Computed values

With transition-state theory on optB88-vdW//r²SCAN+rVV10, we obtain for the reaction [C2H5O]* + HfCl4 → Cl* + [C2H5O]HfCl3 at a full inhibitor layer of ethanol (bound by EtOH + OH* → C2H5O* + H2O; 5.6 per nm²) on Cu2O(100) with 5.6 bridging OH per nm² (a model of copper's native oxide) (1.43 nm² cell, gas at 10 Pa) (remark: not checked against measurements; a higher saddle may lie on the way; an unconfirmed saddle; other bonds change too; the separated products may be too high; with estimated vibrations) a log10 of the net rate per site in s⁻¹ at 150 °C, ignoring competing reactions of -6.6, a log10 of the net rate per site in s⁻¹ at 250 °C, ignoring competing reactions of -5.3 and a log10 of the net rate per site in s⁻¹ at 350 °C, ignoring competing reactions of -4.5.

With r²SCAN+rVV10, we obtain for the point defect Co(In) in indium(III) antimonide a Q_Bader(Co), q = -1 of 0.30 e.

Calculations on gaseous Ni(CO)3(SMe2)⁺ (doublet, cation of: tricarbonyl(dimethyl sulfide)nickel) with ωB97X-D3(BJ) yield a zero point energy (ZPE) of 2.748 eV.

Calculations on interstitial O near the a-SiO2/a-InGaZnO4 interface (model 2) (1.1 Å deep in a-InGaZnO4 from interface 2, coordination 2 In + 1 Zn (q = +2), 2 In + 1 Zn (q = -2)) with DFT-r2SCAN (remark: one site in one model; the glass itself may hold the carrier; the defect moves or rebonds away from this site; not converged with the cell's size; the same calculation in HSE06 missed its lab check) yield a (0/-2) charge transition level above the a-InGaZnO4 VBM of 0.96 eV.

With PBEsol + Boltzmann transport with a constant mean free path, we obtain for B2 TiOs in Pm-3m (r2SCAN structure) (remark: not checked against measurements) a transverse ordinary magnetoresistance Δρ/ρ0 (three-axis mean, B × mean free path = 100 T·nm) of 0.71 %, a transverse ordinary magnetoresistance Δρ/ρ0 (three-axis mean, B × mean free path = 1000 T·nm) of 39 %, a longitudinal orbital MR (three-axis average, field × mean free path = 100 T nm) of 0.081 % and a longitudinal orbital MR (three-axis average, field × mean free path = 1000 T nm) of 1.4 %.

With DFT-PBEsol, we obtain for the band of the antisymmetric Si-Cl stretch of Cl bonded to Si (one mode per cell) at the reacting site after the step SiH2Cl2(g) → SiHCl2* + H* (at the two atoms of one dimer (bare Ge and bare Ge)) on clean 2×1-reconstructed Si(001) surface (2.4 nm² supercell) (remark: the product may have lower forms) a mean bond distance of the stretching bonds of 2.055 Å.

With a mean-field microkinetic model on optB88-vdW//rev-vdW-DF2 (worse than guessing on published processes), we obtain for thermal ALD of Ru on Ru(0001) using RuOF4 and Si2H6 (doses: 10 Pa for 2 s then 100 Pa for 10 s, with 5 s purges) (remark: this model missed its lab check; some by-products' volatility is assumed; no growth of Ru, with solid SiO2 favoured; that may be false, as this functional puts deposition too far uphill; a gap in growth may be false, as a full layer can jam in the model) a net Ru loading per cycle at T = 200 °C of 0.00 atoms/nm², a net Ru loading per cycle at T = 300 °C of 0.00 atoms/nm² and a net Ru loading per cycle at T = 400 °C of 0.00 atoms/nm².

With HSE06 ΔSCF on r²SCAN geometries, we obtain for a Ga atom (neighbours O at 1.83, 1.86 and 1.87 Å; H at 1.60 Å; nearest metal In at 3.25 Å; 1.6 Å from the defect) at an O vacancy holding one H (charge -1; as H on metal; the missing O was bonded to 2 In, 1 Ga and 1 Zn; nearest metals Zn at 1.8 Å, In at 1.8 Å, Ga at 1.9 Å, In at 2.7 Å and Ga at 3.3 Å) in amorphous InGaZnO4 cooled from the melt at 270 K/ps (remark: not checked against measurements; a learned potential made the glass; it may ionize in a larger cell; metals trap two of the electrons, and in HSE06 such forms are almost never as stable as charge +1; includes a lasting rearrangement of the glass; without the cell's charged background, about 0.2 eV higher per unit of positive charge) a Ga 2p binding energy relative to the average for gallium in the defect-free film of 0.03 eV.

With r²SCAN on a learned potential's geometries, we obtain for an excess oxygen atom in a-Ta2N (results from individual cells averaged) (remark: a learned potential made the glass) a mean hop length along the easiest endless path of 1.5 Å.

With PBE0-D3(BJ) on r²SCAN+rVV10 geometries, we obtain for one NH3 molecule in CH2-bridged OSG (SiCOH) with CH2 at 25% of the bridging sites (modeled as Si32C16O48H32) (single-cell bottleneck, center-to-nearest-atom distance 0.84 Å in the pristine glass, closest gas–glass approach 1.97 Å between H and H) (remark: not checked against measurements; the glass is a bond-switching model; what the saddle joins is unconfirmed; a lower path may be missing; the top is approximate, as no saddle converged) a gas permeation barrier, taken as the maximum insertion energy along the easiest path through the glass with respect to the free gas of 0.79 eV and an overall diffusion barrier along the optimal minimum-energy path (MEP) through the glass, referenced to the lowest-energy site of 1.29 eV.

With HISS, we obtain for Mo on C's site in C in Fd-3m (net spin 0 μB at charge +2 and 1 μB at charge +1) (remark: such values missed their lab check) a Franck–Condon shift dFC in charge state +2, from the geometry of charge state +1 of 1.12 eV, a dimensionless Huang–Rhys coupling constant S for the defect relaxing in charge state +2 from its charge +1 geometry of 26, an effective phonon energy at charge +2, +2/+1 configuration coordinate of 42 meV, a Franck–Condon shift dFC in charge state +1, from the geometry of charge state +2 of 0.67 eV, a dimensionless Huang–Rhys coupling constant S for the defect relaxing in charge state +1 from its charge +2 geometry of 25 and an effective phonon energy at charge +1, +2/+1 configuration coordinate of 27 meV.

Calculations on the reaction NH3 → NH2* + H* (dissociative adsorption) on 0.5 ML O/Mo(110) in the (2×1) phase with O in threefold hollows (surface cell area 1.12 nm²) with RPBE//r²SCAN+rVV10 (remark: r2SCAN+rVV10 missed its lab check on barriers) yield a surface reaction barrier from the adsorbed reactant, E_act of 1.10 eV, an ETS relative to separated reactants of 0.57 eV and a reverse activation barrier Ea(rev) of 0.57 eV.

Calculations on wz-AlN:Mg,Ti with 8.33% Mg and 8.33% Ti as percentages of all cation sites ((0001) growth plane, -2% biaxial strain, disorder represented by a single quasi-random Al40Mg4Ti4N48 supercell) with r²SCAN+rVV10 (remark: this method missed its lab check) yield an ion-clamped dielectric constant perpendicular to c of 4.54 and an ε∞ (E ∥ c) of 4.89.

With a collision-limit estimate on PBE0-D3(BJ), we obtain for the gas-phase reaction CH3F → CH2F + H (remark: not checked against measurements) a log10 k∞ (s⁻¹), upper bound, 200 °C of -27.7, a log10 k∞ (s⁻¹), upper bound, 300 °C of -19.8 and a log10 k∞ (s⁻¹), upper bound, 400 °C of -14.3.

With r²SCAN with HSE06 band edges, we obtain for Er on Si's site in alpha-Si3N4 in P31c (on the 6c site with 4 N neighbours at a mean 1.74 Å, with the pure elements as reservoirs) (remark: not converged with the cell's size; the guest's 4f shell is frozen; not checked against measurements) an energy of defect formation with the Fermi level at the gap centre of 1.30 eV and a stable charge state q at midgap EF of -1 e.

With binary-encounter-Bethe (BEB) theory on Hartree-Fock orbitals with an ωB97M-V threshold, we obtain for gaseous CoEt(CO)3 (name: tricarbonyl(ethyl)cobalt) (remark: not checked against measurements; its ionization threshold is unsure; Hartree-Fock's electronic state may differ from DFT's) a Maxwell-averaged electron ionisation rate coefficient ⟨σv⟩ at Te = 2 eV of 5.3e-16 m³/s, a Maxwell-averaged electron ionisation rate coefficient ⟨σv⟩ at Te = 3 eV of 3e-15 m³/s, a Maxwell-averaged electron ionisation rate coefficient ⟨σv⟩ at Te = 5 eV of 1.7e-14 m³/s and a Maxwell-averaged electron ionisation rate coefficient ⟨σv⟩ at Te = 10 eV of 8.9e-14 m³/s.

With LC-ωPBE-D3(BJ)/SMD//B3LYP-D4 with no outer waters, we obtain for the aqueous equilibrium [B(OH)4]⁻ + C2H2O4 ⇌ [B(C2O4)(OH)2]⁻ + 2 H2O (ligand, in any protonation state: oxalate) (remark: not checked against measurements, and ωB97M-V/SMD's mean absolute error on binding constants is 8.1 log units) a logarithm of the equilibrium constant (log_10 K) at 25 °C of 16.1.

Calculations on the silylation channel of the gas-phase SiH3N(CH3)2 + SiH4 reaction leading to Si2H6 + HN(CH3)2 with ωB97X-D3(BJ) yield an entropy change from separated reactants to the transition state on the singlet potential energy surface at 298 K and 1 bar of -130.9 J/(mol K) and a ZPVE term in the enthalpy barrier for the singlet channel with respect to infinitely separated reactants of 5.2 kJ mol⁻¹.

Calculations on BOC(CH3)(CHC(CH3)(O)) adsorbed on Co(0001) with rev-vdW-DF2 (remark: this method missed its lab check; some starts fell apart, so it may be short-lived) yield a formation energy w.r.t. BH3(g) + H2O(g) + CH4(g) + H2(g) of 2.80 eV.

Calculations on gaseous GaMe2(iPr) (name: isopropyldimethylgallium) with binary-encounter-Bethe (BEB) theory on Hartree-Fock orbitals with an ωB97M-V threshold (remark: not checked against measurements) yield a 70 eV total electron ionisation (EI) cross-section of 17.4 Å², a 100 eV total electron ionisation (EI) cross-section of 16.9 Å², a 200 eV total electron ionisation (EI) cross-section of 13.4 Å², a 500 eV total electron ionisation (EI) cross-section of 8.01 Å² and a 1000 eV total electron ionisation (EI) cross-section of 4.93 Å².

Calculations on wz-AlN:Ca,Si with 8.33% Ca and 8.33% Si as percentages of all cation sites (uniform switching path through layered-hexagonal, (0001) film, ε_biax = -3%, one quasirandom Al40Ca4Si4N48 cell) with HSE06 on r²SCAN+rVV10 geometries yield a calculated energy band gap (at the transition state) of 3.58 eV.

Calculations on the CH3CH(CH3)NCHCNC(CH2)CH3* → CH3CH(CH2)NCHCNC(CH2)CH3* + H* step on the Ni-terminated δ-Ni2Si(100) slab (axes b < a < c) with r²SCAN+rVV10//rev-vdW-DF2 (remark: not checked against measurements) yield a reaction energy for separately adsorbed reactants and products of 0.38 eV.

With r²SCAN on HSE06 geometries, we obtain for the point defect v(Si) in zinc blende Si0.5Ge0.5 (an ordered alloy, charge -2, spin 1, about C3v symmetry, nucleus: Ge with 4 Si at 2.40 to 2.42 Å, 4.12 Å from the atom with the most spin, mean of 6 alike) (remark: the ground state is unsure; the isotropic part lacks core polarization) a ⁷³Ge isotropic HF parameter a of -5.06 MHz and a b(⁷³Ge) (hyperfine tensor with A∥ = a + 2b) of -0.93 MHz.

Calculations on one CH4 molecule in amorphous SiO2 network (at one supercell's bottleneck, ringed by 7 Si and 7 O atoms and centred 2.02 Å from the nearest atom of the empty host, with a closest H–O contact of 1.96 Å) with r²SCAN+rVV10 (remark: not checked against measurements; a learned potential made the glass) yield a gas permeation barrier, taken as the maximum insertion energy along the easiest path through the glass with respect to the free gas of 1.43 eV, an overall diffusion barrier along the optimal minimum-energy path (MEP) through the glass, referenced to the lowest-energy site of 1.72 eV and a ZPE correction to the permeation barrier of 0.14 eV.